Calculated properties

SbSe$_{2}$, Bi on the Sb site in a sheet, 1 in 12 | LDA | workfunction: 5.60 eV
brownmillerite dicalcium aluminate, Zr on the Ca site, 1 in 8 | r²SCAN | substitutional energy: 3.38 eV
mullite-type Al$_{4}$Bi$_{2}$O$_{9}$, Ge on the O site (site 3 of 4), 1 in 18 | GGA-PBEsol (remark: doubtful: the cell isn't fully relaxed) | calculated width of the largest electronic gap close to E$_{F}$: 1.344 eV | calculated ε(lowest unoccupied) − ε(highest occupied): 0.000 eV
In5GaP3As3 (Pmm2), neutral In vacancy (site 4 of 5), 24-atom cell | r²SCAN | calculated width of the largest electronic gap close to E$_{F}$: 0.466 eV | calculated ε(lowest unoccupied) − ε(highest occupied): 0.000 eV
La$_{6}$RhZn$_{2}$ (P$\bar{6}$2m), neutral antisite Rh on the Zn sublattice, 27-atom cell, from the pure elements | r²SCAN | formation energy: -0.86 eV
ordered Ga$_{0.2}$Al$_{0.8}$As(100) surface (I$\bar{4}$m2), 8.0 Å film | r2SCAN+D4 | conduction band minimum below the vacuum level: 4.10 eV
Cd$_{4}$Mg$_{2}$S$_{4}$SeTe (Cm) | SevenNet-0 (machine-learned potential) | heat of formation: -0.82 eV/atom
CsLiPbSe$_{2}$(100) surface (C2/m), 7.6 Å film | r2SCAN+rVV10 | valence band maximum below the vacuum level: 4.40 eV
BiCu$_{2}$Pd$_{9}$ (P4/mmm), neutral Pd vacancy defect (site 3 of 4), 24-atom cell | r²SCAN | mean outward displacement of first-shell atoms from the defect site: -0.065 Å | max. displacement of host atoms: 0.105 Å
BaCoO$_{6}$Os (P312) | GGA-PBEsol | heat of formation: -1.59 eV/atom
AgCl$_{6}$CsTe (P312) | SevenNet-l3i5 (machine-learned potential) | lowest optical-branch frequency at the BZ center (negative for an imaginary mode): 22.77 1/cm
molybdenum triiodide (Pmmn), neutral antisite Mo on the I sublattice (site 2 of 4), 32-atom cell, Mo-rich | rVV10 (remark: doubtful) | formation energy: 3.11 eV
ordered CdS$_{0.125}$Se$_{0.875}$ (P3m1), neutral Cd vacancy defect (site 6 of 8), 48-atom cell, from the pure elements | HSE (remark: doubtful: it includes the strain energy of another functional's geometry) | formation energy: 4.51 eV
As$_{2}$Hf$_{6}$V(10$\bar{1}$0) surface (P$\bar{6}$2m), 12.7 Å film | GGA-PBEsol | surface energy σ: 1.68 J m-2
In2Cu2Hf2Se5S (Pm) | PET-OMat-S (machine-learned potential) | heat of formation: -0.83 eV/atom
Nb$_{2}$RhS$_{6}$, neutral Rh vacancy defect in a sheet, 45-atom cell | rev-vdW-DF2 (remark: doubtful) | workfunction: 6.19 eV
TiVO4 (Pmc21), (110) surface, 10.4 Å film | BEEF-vdW | calculated band-gap energy: 0.16 eV
CGe$_{3}$Si$_{6}$ (R3m) | GGA-PBEsol | lowest optical-branch frequency at the BZ center (negative for an imaginary mode): 60.73 1/cm
ordered InTe$_{0.25}$S$_{0.75}$ (Pm), neutral Te vacancy defect, 32-atom cell, from the pure elements | TM (remark: doubtful: it includes the strain energy of another functional's geometry) | formation energy: 1.62 eV
zinc molybdate(110) surface (P2/c), 7.2 Å film | HISS | conduction band minimum below the vacuum level: 5.00 eV
As$_{2}$Be$_{2}$Sb$_{2}$SiSn (P1) | r²SCAN | heat of formation: -0.10 eV/atom
IrPd$_{3}$Pt$_{4}$ (C2/m), neutral Pd vacancy defect (next to 4 Pd and 8 Pt), 32-atom cell, from the pure elements | mBEEF (remark: doubtful: it includes the strain energy of another functional's geometry) | formation energy: 1.10 eV
Ag$_{2}$Cu$_{2}$LiZn$_{4}$ (Immm) | HSE03 | atomic volume: 14.6 Å³ per atom
Cl$_{4}$In$_{2}$RbTl (P2/m) | LDA (remark: doubtful) | hole conductivity effective mass (directional harmonic mean): 0.371 mₑ